Calculated properties

Task: estimate the an optimally tuned hybrid (PBE-based) result for TaO(AsO4) (Pca2_1, orthorhombic).
Answer: tuned share of exact exchange at short range 30.5 % and spread of the Wannier function that it's tuned on 1.69 Å²

Q: What does an optimally tuned hybrid (PBE-based) give for Sn3O4F4 (C2/c, monoclinic)?
A: The tuned share of exact exchange at short range is 25.3 % and the spread of the Wannier function that it's tuned on is 0.89 Å².

Task: estimate the an optimally tuned hybrid (PBE-based) result for Y5Bi2InS12 (C2/c, monoclinic).
Answer: tuned share of exact exchange at short range 24.2 % and spread of the Wannier function that it's tuned on 6.02 Å²

Task: estimate the an optimally tuned hybrid (PBE-based) result for SrAgAsO4 (Cmcm).
Answer: tuned share of exact exchange at short range 42.8 % and spread of the Wannier function that it's tuned on 1.13 Å²